Relaxed structures from a DFT study of Cu on Al's site in Al2SbAs (P-4m2)

They can include metastable forms and reference structures, such as a clean host or a free molecule. Learned potentials proposed many of the starting structures, and made any amorphous part.

A periodic cell (Al23As12CuSb12, charge +2), relaxed in HSE06 with forces of up to 0.11 eV/Å left:
48
Lattice="-4.1789 -8.3578 -5.9181 4.1789 -8.3578 5.9181 -8.3578 4.1789 5.9181" pbc="T T T"
As -2.114 -6.251 -2.926
As -6.236 -6.244 -2.918
Al -2.123 -12.561 -1.651
Al -6.3 -8.309 -1.586
Al -2.13 -8.333 -1.593
Al -6.287 -4.189 -1.57
Al -2.118 -4.174 -1.592
Sb -4.154 -12.534 0.012
Sb -0.01 -8.433 0
Sb -4.2 -8.345 0.021
Sb -8.396 -4.167 0.033
Sb -4.194 -4.163 0.035
Sb -0.003 -4.081 0.002
Al -4.162 -10.443 1.58
Al -8.359 -6.26 1.596
Al -4.175 -6.26 1.605
Al -0.017 -6.257 1.591
Al -8.404 -2.082 1.608
Al -4.196 -2.081 1.61
Cu -0.013 -14.622 1.741
Al -0.019 -10.572 1.661
Al -0.011 -1.948 1.666
As -6.266 -10.457 2.907
As -2.106 -10.462 2.989
As -6.274 -6.271 2.957
As -2.083 -6.254 2.958
As -10.431 -6.238 2.975
As -6.291 -2.091 2.98
As -2.102 -2.045 2.991
Al -6.239 -12.522 4.259
Al -6.221 -8.389 4.253
Al -2.07 -8.344 4.303
Al 2.038 -8.333 4.266
Al -6.28 -4.194 4.304
Al -2.075 -4.164 4.306
Al -6.278 0.013 4.288
Sb -8.364 -12.297 5.883
Sb -8.328 -8.586 5.886
Sb -4.163 -8.368 5.929
Sb -4.17 -4.178 5.902
Sb -4.218 0.013 5.935
Sb 0.009 -8.345 5.957
Al -4.18 -6.266 7.481
Al 0.037 -6.25 7.526
Al -4.182 -2.094 7.482
As -6.28 -2.09 8.821
As -6.253 -6.281 8.878
As -2.089 -6.265 8.862

A periodic cell (Al23As12CuSb12, net moment 2 μB), relaxed in HSE06 with forces of up to 0.18 eV/Å left:
48
Lattice="-4.1789 -8.3578 -5.9181 4.1789 -8.3578 5.9181 -8.3578 4.1789 5.9181" pbc="T T T"
As -6.315 -6.272 -3.03
Al -2.081 -12.561 -1.569
Al -6.286 -8.326 -1.631
Al -2.099 -8.331 -1.639
Al -6.284 -4.217 -1.639
Al -2.1 -4.204 -1.636
Sb 0.021 -12.631 0.05
Sb -4.186 -8.35 -0.031
Sb -8.347 -4.179 -0.004
Sb -4.188 -4.188 -0.03
Sb -0.015 -4.148 -0.012
Sb 0.014 -16.622 0.061
Al -0.005 -10.478 1.624
Al -4.178 -10.44 1.566
Al -8.359 -6.269 1.585
Al -4.18 -6.272 1.574
Al 0.003 -6.267 1.592
Al -8.303 -2.089 1.582
Al -4.163 -2.096 1.567
Al 0.007 -2.055 1.635
Cu -0.016 -14.619 1.781
As -6.259 -10.443 2.945
As -2.087 -6.269 2.945
As -10.395 -2.09 2.876
As -2.102 -10.455 2.954
As 2.092 -10.441 2.971
As -10.428 -6.279 2.98
As -6.269 -6.28 2.954
As -6.23 -2.09 2.96
As -2.092 -2.086 2.962
Al -6.273 -12.515 4.334
Al -6.263 -8.372 4.329
Al -2.078 -8.359 4.307
Al 2.098 -8.344 4.35
Al -6.26 -4.185 4.304
Al -2.085 -4.18 4.312
Al -6.268 0.002 4.321
Sb -4.16 -8.358 5.907
Sb -0.004 -8.345 5.923
Sb -8.363 -4.203 5.895
Sb -4.177 -4.18 5.912
Sb -0.007 -4.19 5.922
Sb -4.177 -0.001 5.918
Al -4.199 -6.27 7.498
Al -0.065 -6.265 7.534
Al -4.175 -2.093 7.505
As -2.144 -6.257 8.899
As -6.266 -2.093 8.875

A periodic cell (Al23As12CuSb12), relaxed in HSE06:
48
Lattice="-4.1789 -8.3578 -5.9181 4.1789 -8.3578 5.9181 -8.3578 4.1789 5.9181" pbc="T T T"
As -6.279 -6.264 -2.987
As -2.073 -10.405 -2.933
Al -2.123 -12.559 -1.635
Al -6.296 -8.295 -1.6
Al -2.073 -8.297 -1.587
Al -6.304 -4.244 -1.587
Al -2.074 -4.232 -1.583
Sb -8.36 -8.356 0.022
Sb -4.182 -8.348 -0.025
Sb -8.373 -4.16 0.03
Sb -4.182 -4.178 -0.016
Sb 0.009 -4.086 0.015
Al -4.153 -10.448 1.536
Al -8.36 -6.262 1.591
Al -4.178 -6.267 1.565
Al -0.023 -6.269 1.581
Al -8.365 -2.086 1.641
Al -4.176 -2.09 1.572
Al -0.003 -10.61 1.651
Al 0.008 -1.928 1.651
Cu 0.003 -14.623 1.77
As -6.235 -10.449 2.9
As 2.059 -6.28 2.917
As -2.103 -10.49 2.971
As 2.1 -10.491 2.978
As -6.263 -6.275 2.952
As -2.098 -6.274 2.954
As -10.436 -2.082 2.951
As -6.25 -2.089 2.971
As -2.097 -2.051 2.964
Al -6.237 -12.506 4.293
Al -6.232 -8.389 4.284
Al -2.087 -8.373 4.315
Al 2.05 -8.35 4.29
Al -6.256 -4.189 4.318
Al -2.08 -4.166 4.307
Al -6.254 0.011 4.326
Sb -8.359 -8.598 5.845
Sb -8.364 -12.292 5.85
Sb -4.178 -8.376 5.921
Sb -0.003 -8.345 5.918
Sb -8.349 -4.279 5.928
Sb -4.17 -4.178 5.912
Sb 0.002 -4.203 5.905
Al -4.187 -6.272 7.499
Al 0.004 -6.269 7.543
Al -4.185 -2.092 7.505
As -2.111 -6.261 8.878

A periodic cell (Al23As12CuSb12, charge +1, net moment 1 μB), relaxed in DD-RSH-CAM:
48
Lattice="-4.1789 -8.3578 -5.9181 4.1789 -8.3578 5.9181 -8.3578 4.1789 5.9181" pbc="T T T"
Cu -4.176 -6.255 -4.127
As -2.081 -10.406 -2.939
As -6.298 -6.248 -2.924
Al -2.119 -12.561 -1.65
Al -6.304 -8.302 -1.588
Al -2.098 -8.316 -1.589
Al -6.295 -4.205 -1.574
Al -2.092 -4.183 -1.586
Sb -0.002 -8.454 0.012
Sb -8.387 -8.344 0.03
Sb -4.189 -8.338 -0.001
Sb -4.184 -4.162 0.015
Sb -8.383 -4.148 0.039
Sb 0.005 -4.064 0.018
Al -0.008 -10.605 1.65
Al -4.147 -10.446 1.551
Al -4.178 -6.256 1.591
Al -0.026 -6.261 1.574
Al -8.365 -6.249 1.601
Al -8.364 -2.066 1.627
Al -4.178 -2.073 1.594
Al -0.004 -1.913 1.655
As -6.239 -10.451 2.896
As -2.097 -10.473 2.979
As -6.272 -6.269 2.958
As -2.089 -6.263 2.955
As -10.406 -2.067 3.003
As -6.257 -2.08 2.982
As -2.096 -2.041 2.981
Al -6.232 -12.505 4.277
Al -6.223 -8.389 4.269
Al -2.07 -8.357 4.313
Al 2.051 -8.335 4.275
Al -6.272 -4.184 4.314
Al -2.075 -4.162 4.306
Al -6.271 0.025 4.304
Sb -8.346 -8.589 5.843
Sb -8.361 -12.281 5.851
Sb -4.168 -8.366 5.914
Sb 0.012 -8.343 5.929
Sb -4.171 -4.175 5.905
Sb 0.017 -4.189 5.908
Al -4.183 -6.267 7.485
Al 0.012 -6.257 7.525
Al -4.182 -2.093 7.496
As -6.298 -2.095 8.817
As -6.255 -6.288 8.88
As -2.102 -6.252 8.869

A periodic cell (Al23As12CuSb12), relaxed in DD-RSH-CAM with forces of up to 0.13 eV/Å left:
48
Lattice="-4.1789 -8.3578 -5.9181 4.1789 -8.3578 5.9181 -8.3578 4.1789 5.9181" pbc="T T T"
Cu -4.167 -6.252 -4.132
As -6.289 -6.249 -2.971
As -2.079 -10.397 -2.924
Al -2.128 -12.554 -1.63
Al -6.3 -8.282 -1.583
Al -2.076 -8.287 -1.581
Al -6.307 -4.223 -1.576
Al -2.084 -4.202 -1.569
Sb 0.009 -8.44 0.019
Sb -8.37 -8.332 0.031
Sb -4.182 -8.333 -0.009
Sb -4.193 -4.167 0.009
Sb -8.37 -4.139 0.042
Sb 0.005 -4.067 0.028
Al -4.149 -10.435 1.554
Al -4.187 -6.257 1.592
Al -0.022 -6.254 1.591
Al -8.368 -6.24 1.604
Al -4.174 -2.074 1.594
Al 0 -10.59 1.662
Al -8.351 -2.065 1.653
Al -0.002 -1.915 1.665
As -6.238 -10.438 2.906
As -2.098 -10.476 2.98
As 2.106 -10.468 2.983
As -6.277 -6.256 2.969
As -2.097 -6.259 2.96
As -10.421 -2.06 2.965
As -6.247 -2.067 2.985
As -2.099 -2.035 2.985
Al -6.232 -12.491 4.3
Al -6.221 -8.378 4.287
Al -2.079 -8.358 4.317
Al 2.039 -8.331 4.3
Al -6.258 -4.168 4.327
Al -2.075 -4.156 4.312
Al -6.262 0.03 4.337
Sb -8.351 -8.579 5.845
Sb -8.364 -12.279 5.853
Sb -4.163 -8.364 5.925
Sb -0.014 -8.33 5.938
Sb -4.167 -4.169 5.912
Sb -0.001 -4.188 5.919
Al -4.185 -6.262 7.5
Al -4.177 -2.079 7.496
Al -0.007 -6.251 7.562
As -6.287 -2.089 8.832
As -2.123 -6.247 8.892

A periodic cell (Al23As12CuSb12, charge -2), relaxed in DD-RSH-CAM with forces of up to 0.12 eV/Å left:
48
Lattice="-4.1789 -8.3578 -5.9181 4.1789 -8.3578 5.9181 -8.3578 4.1789 5.9181" pbc="T T T"
As -2.109 -10.419 -2.965
As -6.266 -6.266 -2.994
Al -2.029 -12.501 -1.587
Al -6.294 -8.3 -1.624
Al -2.057 -8.301 -1.627
Al -6.31 -4.229 -1.623
Al -2.059 -4.238 -1.632
Sb -0.005 -16.615 0.04
Sb -0.003 -12.637 0.035
Sb -4.16 -12.548 -0.007
Sb -8.356 -8.362 0.025
Sb -4.175 -8.357 -0.025
Sb 0.007 -8.359 0.017
Sb -8.376 -4.154 0.006
Sb -4.178 -4.174 -0.039
Sb 0.001 -4.18 0.017
Al -0.003 -10.506 1.527
Al 0.006 -2.032 1.527
Al -4.187 -10.446 1.584
Al -4.177 -6.258 1.565
Al 0.019 -6.269 1.601
Al -8.374 -6.245 1.596
Al -8.377 -2.087 1.641
Al -4.159 -2.09 1.574
Cu -0.006 -14.625 1.67
As -2.085 -10.463 2.945
As 2.064 -10.478 2.949
As -6.258 -6.26 2.945
As -10.458 -2.092 2.922
As -6.266 -10.452 2.974
As -2.089 -6.268 2.957
As 2.089 -6.275 2.99
As -6.239 -2.087 2.955
As -2.072 -2.072 2.951
Al -6.329 -12.564 4.348
Al -2.089 -8.375 4.316
Al 2.15 -8.401 4.335
Al -6.327 -8.341 4.34
Al -6.269 -4.174 4.319
Al -2.077 -4.163 4.315
Al -6.268 0 4.329
Sb -4.188 -8.375 5.908
Sb 0.015 -8.348 5.904
Sb -4.172 -4.181 5.924
Al -4.202 -6.289 7.512
Al 0.012 -6.274 7.548
Al -4.186 -2.092 7.538
As -2.107 -6.282 8.865

A periodic cell (Al23As12CuSb12, charge -1, net moment 1 μB), relaxed in DD-RSH-CAM:
48
Lattice="-4.1789 -8.3578 -5.9181 4.1789 -8.3578 5.9181 -8.3578 4.1789 5.9181" pbc="T T T"
As -6.279 -6.264 -2.987
As -2.087 -10.415 -2.947
Al -2.077 -12.535 -1.616
Al -6.293 -8.299 -1.612
Al -2.066 -8.301 -1.609
Al -6.303 -4.233 -1.604
Al -2.068 -4.229 -1.606
Sb -8.359 -8.36 0.021
Sb 0.007 -8.414 0.017
Sb -4.177 -8.35 -0.023
Sb -8.373 -4.155 0.016
Sb -4.179 -4.178 -0.02
Sb 0.004 -4.122 0.021
Al 0.002 -10.559 1.592
Al -4.165 -10.445 1.563
Al -8.369 -6.253 1.592
Al -4.179 -6.265 1.573
Al 0.001 -6.268 1.579
Al -8.363 -2.084 1.64
Al -4.164 -2.089 1.577
Al 0.005 -1.979 1.599
Cu 0.004 -14.623 1.699
As -6.25 -10.453 2.933
As -6.265 -6.263 2.95
As 2.076 -6.279 2.947
As -10.438 -2.084 2.938
As -2.09 -10.476 2.958
As 2.089 -10.481 2.963
As -2.087 -6.272 2.95
As -6.24 -2.085 2.962
As -2.086 -2.065 2.966
Al -6.281 -12.536 4.314
Al -6.272 -8.365 4.303
Al -2.087 -8.373 4.311
Al 2.101 -8.373 4.31
Al -6.265 -4.178 4.318
Al -2.075 -4.171 4.31
Al -6.264 0.005 4.328
Sb -8.359 -12.393 5.898
Sb -8.354 -8.505 5.887
Sb -4.179 -8.375 5.912
Sb 0.005 -8.348 5.909
Sb -4.17 -4.179 5.912
Sb 0.012 -4.197 5.911
Al -4.192 -6.279 7.499
Al 0.002 -6.273 7.547
Al -4.183 -2.095 7.515
As -2.113 -6.274 8.873

A periodic cell (Al23As12CuSb12, charge +2), relaxed in DD-RSH-CAM:
48
Lattice="-4.1789 -8.3578 -5.9181 4.1789 -8.3578 5.9181 -8.3578 4.1789 5.9181" pbc="T T T"
Cu -4.187 -6.261 -4.129
As -2.081 -10.414 -2.942
As -6.29 -6.245 -2.896
As -2.056 -6.248 -2.893
Al -2.119 -12.564 -1.657
Al -6.313 -8.309 -1.589
Al -2.122 -8.333 -1.595
Al -6.293 -4.191 -1.57
Al -2.107 -4.169 -1.594
Sb -4.155 -12.543 -0.002
Sb -0.011 -8.453 0.011
Sb -4.201 -8.343 0.015
Sb -8.398 -4.158 0.042
Sb -4.188 -4.158 0.031
Sb 0.002 -4.066 0.014
Al -4.156 -10.45 1.566
Al -8.363 -6.256 1.603
Al -4.173 -6.257 1.599
Al -0.024 -6.261 1.578
Al -8.383 -2.072 1.614
Al -4.186 -2.073 1.606
Al -0.021 -10.602 1.655
Al -0.01 -1.92 1.66
As -6.254 -10.457 2.9
As -2.105 -10.468 2.987
As -6.27 -6.275 2.955
As -2.084 -6.259 2.958
As -6.273 -2.09 2.985
As -2.097 -2.042 2.99
Al -6.236 -12.518 4.261
Al -6.224 -8.393 4.256
Al -2.067 -8.35 4.306
Al 2.046 -8.334 4.263
Al -6.286 -4.196 4.304
Al -2.078 -4.164 4.303
Al -6.281 0.019 4.283
Sb -8.363 -12.282 5.865
Sb -8.337 -8.594 5.862
Sb -4.167 -8.366 5.919
Sb 0.017 -8.345 5.943
Sb -4.175 -4.178 5.904
Sb -4.227 0.009 5.951
Al -4.188 -6.268 7.48
Al 0.021 -6.255 7.518
Al -4.187 -2.1 7.496
As -6.298 -2.095 8.816
As -6.26 -6.282 8.876
As -2.097 -6.259 8.861

A periodic cell (Al23As12CuSb12, net moment 2 μB), relaxed in DD-RSH-CAM with forces of up to 0.12 eV/Å left:
48
Lattice="-4.1789 -8.3578 -5.9181 4.1789 -8.3578 5.9181 -8.3578 4.1789 5.9181" pbc="T T T"
Cu -4.18 -6.26 -4.077
As -6.357 -6.274 -3.035
As -2.073 -10.455 -2.937
Al -2.083 -12.556 -1.57
Al -6.287 -8.33 -1.637
Al -2.079 -8.329 -1.636
Al -6.286 -4.217 -1.647
Al -2.083 -4.21 -1.633
Sb 0.008 -16.632 0.048
Sb 0.013 -12.618 0.036
Sb -8.352 -8.354 0.001
Sb -4.18 -8.344 -0.048
Sb -8.343 -4.181 -0.003
Sb -4.183 -4.194 -0.045
Sb -0.009 -4.15 -0.001
Al -0.009 -10.482 1.625
Al -4.185 -10.432 1.555
Al -8.357 -6.268 1.591
Al -4.183 -6.272 1.565
Al 0.002 -6.268 1.597
Al -8.278 -2.09 1.587
Al -4.155 -2.104 1.555
Al 0.014 -2.053 1.634
As -2.112 -10.454 2.948
As -6.262 -10.444 2.946
As -2.094 -6.269 2.941
As -10.351 -2.091 2.892
As 2.079 -10.445 2.975
As -6.265 -6.277 2.957
As 2.092 -6.271 2.962
As -6.213 -2.088 2.958
As -2.088 -2.089 2.953
Al -6.27 -12.512 4.336
Al -6.263 -8.373 4.33
Al -2.09 -8.359 4.304
Al 2.096 -8.347 4.348
Al -6.258 -4.181 4.309
Al -2.095 -4.179 4.31
Al -6.266 0.002 4.326
Sb -4.164 -8.356 5.914
Sb -0.013 -8.352 5.912
Sb -8.357 -4.206 5.906
Sb -4.179 -4.183 5.92
Sb -0.015 -4.184 5.913
Al -4.209 -6.269 7.51
Al -0.087 -6.266 7.516
Al -4.179 -2.09 7.505
As -2.148 -6.257 8.901
